crystal, case, theory, remark, result
"tBuCOOH adsorbed on amorphous Si2N2O with 1.7 NH2, 3.4 OH and 3.4 NH per nm²", "molecular adsorption, coverage 0.85 nm⁻²", RPBE-D3//r²SCAN+rVV10, "not checked against measurements; one small patch, and a learned potential made the glass; the surface is metastable, as it has a lower form", "adsorption energy, defined as E(adsorbate/surface) − E(surface) − E(free adsorbate) -1.02 eV"
C6H6 adsorbed on Mo(110), -, rev-vdW-DF2, this method missed its lab check, "energy of adsorption (negative = exothermic) -2.52 eV; formation energy (reference species: CH4(g), H2(g)) 3.85 eV"
Co(acac)2 on hydroxylated α-Al2O3(0001) (15.3 bridging OH/nm²), "molecular adsorption, coverage 0.73 nm⁻²", ωB97M-V//r²SCAN+rVV10, not checked against measurements, "adsorption energy, defined as E(adsorbate/surface) − E(surface) − E(free adsorbate) -2.04 eV"
Zr(MeCp)2Me(OMe) adsorbed on α-cristobalite SiO2(101) with 4.9 single silanols per nm², "molecular adsorption, coverage 0.61 nm⁻²", RPBE-D3//r²SCAN+rVV10, the same calculation in r2SCAN+rVV10 missed its lab check, "adsorption energy, defined as E(adsorbate/surface) − E(surface) − E(free adsorbate) -1.04 eV"
"C2H6 adsorbed on NH2/NH3-terminated AlN(0001), 3 NH2 and 1 NH3 per 4 top Al atoms", "molecular adsorption, coverage 1.00 nm⁻²", RPBE-D3//r²SCAN+rVV10, not checked against measurements; the slab has an unscreened polarization field, "adsorption energy, defined as E(adsorbate/surface) − E(surface) − E(free adsorbate) -0.23 eV"
Si2Cl6 on the 2×1 reconstructed Si(100) surface terminated by one H per dimer atom, "molecular adsorption, coverage 0.85 nm⁻²", ωB97M-V//r²SCAN+rVV10, not checked against measurements, "adsorption energy, defined as E(adsorbate/surface) − E(surface) − E(free adsorbate) -0.64 eV"
TiBr4 adsorbed on monolayer MoS2 (freestanding), "molecular adsorption, coverage 0.72 nm⁻²", HSE06-D3//r²SCAN+rVV10, not checked against measurements, "adsorption energy, defined as E(adsorbate/surface) − E(surface) − E(free adsorbate) -0.86 eV"
Si3H8 adsorbed on Ru/Si-terminated CsCl-type RuSi(110) precovered with 1.2 dmbd per nm², "1.7 nm² cell, dmbd: 2,3-dimethylbutadiene", r²SCAN+rVV10//rev-vdW-DF2, the same calculation in rev-vdW-DF2 missed its lab check on clean surfaces; an adsorbate has partly split; it may split as it lands, energy of adsorption (negative = exothermic) -4.05 eV
SiH4 adsorbed on Si-terminated Mo3Si(110), -, optB88-vdW//rev-vdW-DF2, the same calculation in rev-vdW-DF2 missed its lab check, energy of adsorption (negative = exothermic) -1.25 eV
CpH adsorbed on Al-terminated γ-TiAl(110), -, rev-vdW-DF2, this method missed its lab check, "energy of adsorption (negative = exothermic) -0.66 eV; formation energy (reference species: CH4(g), H2(g)) 5.34 eV"
"1,3-dimethylimidazol-2-ylidene adsorbed on amorphous Si3N4 with 4.3 NH2 and 4.3 NH per nm²", "molecular adsorption, coverage 0.86 nm⁻²", HSE06-D3//r²SCAN+rVV10, "not checked against measurements; one small patch, and a learned potential made the glass; the surface is metastable, as it has a lower form", "adsorption energy, defined as E(adsorbate/surface) − E(surface) − E(free adsorbate) -0.97 eV"
Al(EtCp)(CH3)2 adsorbed on Al/Ni-terminated NiAl(110), -, rev-vdW-DF2, this method missed its lab check, energy of adsorption (negative = exothermic) -1.24 eV; formation energy referenced to solid Al and gas-phase CH4 and H2 6.96 eV
F adatom on the Rh(111) surface with an initial B areal density of 23.8 nm⁻², simulation cell of 1.01 nm² in the surface plane, optB88-vdW//rev-vdW-DF2, the same calculation in rev-vdW-DF2 missed its lab check on clean surfaces; the surface itself rearranges; the layer has a lower arrangement that the search missed, energy of adsorption (negative = exothermic) -6.05 eV; ΔΔE_ads vs. clean surface (positive = weaker binding) -2.30 eV
"1,2,4-triazole adsorbed on amorphous HfO2 with 6.7 OH per nm²", "coverage 0.84 per nm², intact", r²SCAN+rVV10, "not checked against measurements; one small patch, and a learned potential made the glass", "adsorption energy, defined as E(adsorbate/surface) − E(surface) − E(free adsorbate) -1.51 eV"
WF3 on Si-terminated tetragonal WSi2(112), -, rev-vdW-DF2, "this method missed its lab check; some starts fell apart, so it may be short-lived", energy of adsorption (negative = exothermic) -4.04 eV; formation energy referenced to solid W and gas-phase HF and H2 -1.69 eV
W(NtBu)2(NMe2)2 adsorbed on a free monolayer of h-BN, "coverage 0.74 per nm², intact", r²SCAN+rVV10, not checked against measurements, "adsorption energy, defined as E(adsorbate/surface) − E(surface) − E(free adsorbate) -0.78 eV"
"SiMe2(NMe2)2 adsorbed on diamond(100)-(2×1), with one H on each dimer atom", "molecular adsorption, coverage 0.99 nm⁻²", r²SCAN+rVV10, not checked against measurements, "adsorption energy, defined as E(adsorbate/surface) − E(surface) − E(free adsorbate) -0.52 eV"
"H2S adsorbed on Ru(0001), with a full layer of H in fcc hollows", "coverage 0.99 per nm², intact", RPA@PBEsol//r²SCAN+rVV10, not checked against measurements, "adsorption energy, defined as E(adsorbate/surface) − E(surface) − E(free adsorbate) -0.11 eV"
HfCl4 on a clean Ge(111) slab with a (2×2) adatom–rest-atom structure, "molecular adsorption, coverage 0.60 nm⁻²", RPBE-D3//r²SCAN+rVV10, the same calculation in r2SCAN+rVV10 missed its lab check, "adsorption energy, defined as E(adsorbate/surface) − E(surface) − E(free adsorbate) -0.86 eV"
HfCp(NMe2)3 adsorbed on bare rutile TiO2(110), "molecular adsorption, coverage 0.87 nm⁻²", RPBE-D3//r²SCAN+rVV10, "not checked against measurements; depends on the slab's thickness; at best metastable, as a reacted form is lower in r2SCAN+rVV10", "adsorption energy, defined as E(adsorbate/surface) − E(surface) − E(free adsorbate) -1.23 eV"
Mo(CO)6 adsorbed on bare monoclinic ZrO2(-111), "coverage 0.75 per nm², intact", r²SCAN+rVV10, not checked against measurements, "adsorption energy, defined as E(adsorbate/surface) − E(surface) − E(free adsorbate) -1.41 eV"
CH3CH(CH3)NH2 adsorbed on Si-terminated CoSi2(111), -, r²SCAN+rVV10//rev-vdW-DF2, the same calculation in rev-vdW-DF2 missed its lab check, "energy of adsorption (negative = exothermic) -1.47 eV; ΔE_form with CH4, NH3 and H2 gases as the energy reference 0.87 eV"
NH3 on clean Cu2O(111), "molecular adsorption, coverage 0.81 nm⁻²", rev-vdW-DF2//r²SCAN+rVV10, -, "adsorption energy, defined as E(adsorbate/surface) − E(surface) − E(free adsorbate) -1.51 eV"
"SiH4 adsorbed on Cu(100), with half a layer of Cl in fourfold hollows (c(2×2))", "molecular adsorption, coverage 0.99 nm⁻²", rev-vdW-DF2, not checked against measurements, "adsorption energy, defined as E(adsorbate/surface) − E(surface) − E(free adsorbate) -0.16 eV"
OH adsorbate on the clean (111) surface of aluminum, "molecular adsorption, coverage 0.91 nm⁻²", r²SCAN+rVV10, this method missed its lab check, "adsorption energy, defined as E(adsorbate/surface) − E(surface) − E(free adsorbate) -3.94 eV"
NH3 on clean InP(110), "molecular adsorption, coverage 0.68 nm⁻²", RPA@PBEsol//r²SCAN+rVV10, this method missed its lab check, "adsorption energy, defined as E(adsorbate/surface) − E(surface) − E(free adsorbate) -1.10 eV"
Si(OEt)4 adsorbed on amorphous InGaZnO4 with 6.9 OH per nm², "molecular adsorption, coverage 0.86 nm⁻²", r²SCAN+rVV10, "not checked against measurements; partly dissociated, with a bond stretched by over 18%; one small patch, and a learned potential made the glass; the surface is metastable, as it has a lower form; a bond of the surface opens", "adsorption energy, defined as E(adsorbate/surface) − E(surface) − E(free adsorbate) -1.76 eV"
Al(N(CH3)2)2(acac) adsorbed on Al-terminated RuAl(100), acac: acetylacetonate, RPBE//rev-vdW-DF2, the same calculation in rev-vdW-DF2 missed its lab check, "energy of adsorption (negative = exothermic) -1.14 eV; ΔE_f (vs. Al(s), CH4(g), H2O(g), NH3(g), H2(g)) 7.73 eV"
HCl on Co(0001)-(1×1)-H with H in fcc hollow sites, "molecular adsorption, coverage 1.19 nm⁻²", rev-vdW-DF2, not checked against measurements, "adsorption energy, defined as E(adsorbate/surface) − E(surface) − E(free adsorbate) -0.15 eV"
N2H4 on an initially clean (100) surface of Si0.5Ge0.5 with tilted (buckled) dimers in a p(2×2) arrangement, "molecular adsorption, coverage 0.82 nm⁻²", r²SCAN+rVV10, this method missed its lab check; one random arrangement of the alloy, "adsorption energy, defined as E(adsorbate/surface) − E(surface) − E(free adsorbate) -1.83 eV"
"NMe3 adsorbed on 4H-SiC(0001), with one OH on each top Si atom", "molecular adsorption, coverage 1.02 nm⁻²", RPBE-D3//r²SCAN+rVV10, not checked against measurements; an idealized termination, "adsorption energy, defined as E(adsorbate/surface) − E(surface) − E(free adsorbate) -0.52 eV"
"MeOH adsorbed on TiN(111), with a full layer of O in the places of the next N, and H on one O in three", "molecular adsorption, coverage 1.08 nm⁻²", rev-vdW-DF2, not checked against measurements; an idealized termination, "adsorption energy, defined as E(adsorbate/surface) − E(surface) − E(free adsorbate) -0.68 eV"